Computed values

* Sr₂Pb₄Te₃Se₃ (space group C2/m): HSE12s (remark: doubtful: it includes the strain energy of another functional's geometry) E_mix (ref. SrPb₂Te₃ and SrPb₂Se₃, both Immm) 19.97 meV per atom